Simulation summary

formula; space group; system; functional; result
ordered Zr₀.₅Ti₀.₅N; R3̄m; -; DFT (PBE); "ρ_calc 6.372 g cm⁻³; average nearest-neighbor distance 2.194 Å; a 3.141 Å; unit-cell parameter c 15.29 Å; shortest Ti nearest-neighbor distance 2.170 Å"
ordered LiI₀.₇₅Cl₀.₂₅; Pm3̄m; -; PET-MAD-S 1.6+D3(BJ) (machine-learned potential); E_f -1.68 eV atom⁻¹
SrPbTi₂O₆; Imm2; uniaxial ε_[001] = +3%, ε⊥ = 0; PBE+U; conduction-band effective mass 0.99 m_e
GeSi₂C₂; R3m; ε_biax = +0.8% in the (0001) plane; DFT-LDA; average DOS within approximately ±0.2 eV of the Fermi level 0.123 states/eV per atom
K4PtNi; R-3m; -1% uniaxial strain along [1-100]; DFT (PBEsol); mean atomic volume 35.8 Å3/atom
ordered Mg₀.₂Zn₀.₈O; P3m1; ε_biax = +1% in the (0001) plane; DFT (PBEsol); "a 3.281 Å; unit-cell parameter c 25.67 Å; ρ_calc 5.077 g cm⁻³; average nearest-neighbor distance 1.980 Å; minimum distance from Mg to its nearest neighbors 1.970 Å; first-shell Mg bond distance (max.) 1.989 Å"
IrNi; P4/mmm; on the lattice of CoNi; DFT (PBEsol); "stiffness matrix element C44 310.5 GPa; largest atomic spin magnetic moment 0.000 μB; ν_VRH 0.332; vL (polycrystal) 7.081 km s⁻¹; polycrystalline shear wave velocity 3.554 km s⁻¹; ΘD (elastic) 544.2 K"
YSc₂InN₄; I4̄m2; uniaxial ε_[110] = -3%, ε⊥ = 0; DFT (PBEsol); "energy difference ΔE with respect to the unstrained lattice 13.54 meV/atom; uniaxial stress (tension positive) -11.75 GPa"